Calculations on RhO(acac)* on Rh(111) (acac: acetylacetonate) with r2SCAN+rVV10//rev-vdW-DF2 (remark: the same calculation in rev-vdW-DF2 missed its lab check; the slab's lower magnetic state isn't used) yield a formation energy ΔEf with respect to solid rhodium and gaseous CH4, H2O and H2 of 5.80 eV.